{"compound": "WMo2Se6", "space_group": "P-6m2, No. 187", "method": "r2SCAN+SOC", "valence-band spin splitting [meV]": 0.00, "spin splitting ΔCB [meV]": 22}